Calculated properties

Crystal, Space group, Method, Result
H3PO3, Pna21, r2SCAN + spin-orbit coupling, spin splitting ΔE_VB 3 meV; CB spin splitting 0.00 meV
InAlSe3, C2/m, r2SCAN + spin-orbit coupling, spin splitting ΔE_VB 0.00 meV; spin-splitting parameter α of the valence band 0.00 eV Å; CB spin splitting 0.00 meV; spin-splitting parameter α of the conduction band 0.00 eV Å
monoclinic scandium vanadate (ScVO4), C2/m, r2SCAN + spin-orbit coupling, spin splitting ΔE_VB 0.00 meV; spin-splitting parameter α of the valence band 0.00 eV Å; CB spin splitting 0.00 meV; spin-splitting parameter α of the conduction band 0.00 eV Å
Rb2Zn2AsP, P-6m2, r2SCAN + spin-orbit coupling, spin splitting ΔE_VB 0.00 meV; CB spin splitting 0.00 meV
Zr3Pd4Bi2Sb2, I-42m, r2SCAN + spin-orbit coupling, spin splitting ΔE_VB 32 meV; spin-splitting parameter α of the valence band 0.56 eV Å; CB spin splitting 0.00 meV; spin-splitting parameter α of the conduction band 0.10 eV Å
triclinic C10H12O3, P-1, r2SCAN + spin-orbit coupling, spin splitting ΔE_VB 0.00 meV; spin-splitting parameter α of the valence band 0.00 eV Å; CB spin splitting 0.00 meV; spin-splitting parameter α of the conduction band 0.00 eV Å
monoclinic C14H9BrOS, P21, r2SCAN + spin-orbit coupling, spin splitting ΔE_VB 3 meV; CB spin splitting 0.00 meV
monoclinic NaSr2ReO6, P21/c, r2SCAN + spin-orbit coupling, spin splitting ΔE_VB 0.00 meV; spin-splitting parameter α of the valence band 0.00 eV Å; CB spin splitting 0.00 meV; spin-splitting parameter α of the conduction band 0.00 eV Å
monoclinic Tl2TiTe3O12, C2, r2SCAN + spin-orbit coupling, spin splitting ΔE_VB 0.00 meV; CB spin splitting 0.00 meV
rhombohedral Nb2Ru3Sn2, R3m, r2SCAN + spin-orbit coupling, spin splitting ΔE_VB 16 meV; spin-splitting parameter α of the valence band 0.24 eV Å; CB spin splitting 0.00 meV
C12H10BiBr3N2, P-1, r2SCAN + spin-orbit coupling, spin splitting ΔE_VB 0.00 meV; spin-splitting parameter α of the valence band 0.00 eV Å; CB spin splitting 0.00 meV; spin-splitting parameter α of the conduction band 0.00 eV Å
orthorhombic Li2PdP2O7, Imma, r2SCAN + spin-orbit coupling, spin splitting ΔE_VB 0.00 meV; spin-splitting parameter α of the valence band 0.00 eV Å; CB spin splitting 0.00 meV; spin-splitting parameter α of the conduction band 0.00 eV Å
monoclinic SrTh(PO4)2, C2, r2SCAN + spin-orbit coupling, spin splitting ΔE_VB 8 meV; spin-splitting parameter α of the valence band 0.13 eV Å; CB spin splitting 56 meV
Na2UTe2O10, C2/m, r2SCAN + spin-orbit coupling, spin splitting ΔE_VB 0.00 meV; spin-splitting parameter α of the valence band 0.00 eV Å; CB spin splitting 0.00 meV; spin-splitting parameter α of the conduction band 0.00 eV Å
triclinic C19H17NO2, P-1, r2SCAN + spin-orbit coupling, spin splitting ΔE_VB 0.00 meV; spin-splitting parameter α of the valence band 0.00 eV Å; CB spin splitting 0.00 meV; spin-splitting parameter α of the conduction band 0.00 eV Å
tetragonal Cs2US4, I4/mmm, r2SCAN + spin-orbit coupling, spin splitting ΔE_VB 0.00 meV; spin-splitting parameter α of the valence band 0.00 eV Å; CB spin splitting 0.00 meV; spin-splitting parameter α of the conduction band 0.00 eV Å
tetragonal RbHgClF2, P4/mmm, r2SCAN + spin-orbit coupling, spin splitting ΔE_VB 0.00 meV; spin-splitting parameter α of the valence band 0.00 eV Å; CB spin splitting 0.00 meV; spin-splitting parameter α of the conduction band 0.00 eV Å
monoclinic BaAgInP2, C2/m, r2SCAN + spin-orbit coupling, spin splitting ΔE_VB 0.00 meV; spin-splitting parameter α of the valence band 0.00 eV Å; CB spin splitting 0.00 meV; spin-splitting parameter α of the conduction band 0.00 eV Å
monoclinic Sn2SiS4, P21/c, r2SCAN + spin-orbit coupling, spin splitting ΔE_VB 0.00 meV; spin-splitting parameter α of the valence band 0.00 eV Å; CB spin splitting 0.00 meV; spin-splitting parameter α of the conduction band 0.00 eV Å
monoclinic Ca6Si2NH, P21/c, r2SCAN + spin-orbit coupling, spin splitting ΔE_VB 0.00 meV; spin-splitting parameter α of the valence band 0.00 eV Å; CB spin splitting 0.00 meV; spin-splitting parameter α of the conduction band 0.00 eV Å
triclinic C22H14N4O4, P-1, r2SCAN + spin-orbit coupling, spin splitting ΔE_VB 0.00 meV; spin-splitting parameter α of the valence band 0.00 eV Å; CB spin splitting 0.00 meV; spin-splitting parameter α of the conduction band 0.00 eV Å
triclinic C14H18ClN3O4, P-1, r2SCAN + spin-orbit coupling, spin splitting ΔE_VB 0.00 meV; spin-splitting parameter α of the valence band 0.00 eV Å; CB spin splitting 0.00 meV; spin-splitting parameter α of the conduction band 0.00 eV Å
monoclinic C13H11Cl2N2Sb, P21/m, r2SCAN + spin-orbit coupling, spin splitting ΔE_VB 0.00 meV; spin-splitting parameter α of the valence band 0.00 eV Å; CB spin splitting 0.00 meV; spin-splitting parameter α of the conduction band 0.00 eV Å
monoclinic Sr3USc2P6, C2/m, r2SCAN + spin-orbit coupling, spin splitting ΔE_VB 0.00 meV; spin-splitting parameter α of the valence band 0.00 eV Å; CB spin splitting 0.00 meV; spin-splitting parameter α of the conduction band 0.00 eV Å